DFT results

| Crystal | Symmetry | System | Theory | Work of adhesion to Cu(001) by a learned potential, on a structure that it relaxed and DFT didn't [J/m²] |
|---|---|---|---|---|
| cubic GaIr₆Ta | #225 | partner: Cu(001), face: (1 0 0) | a learned potential, on a structure that it relaxed and DFT didn't | 4.11 |